{"compound": "ordered Sn0.5Si0.5O2", "space_group": "#65", "system": "(010)-oriented surface, 12.9 Å film", "method": "DFT-r2SCAN", "average nearest-neighbour interatomic distance [Å]": 1.844, "slab thickness between the outermost nuclei [Å]": 12.10, "shortest interatomic distance d_min [Å]": 1.740}
{"compound": "ordered In0.5Ga0.5N", "space_group": "#122", "method": "MACE-MPA-0 (machine-learned potential)", "average volume per atom [Å³ per atom]": 13.7}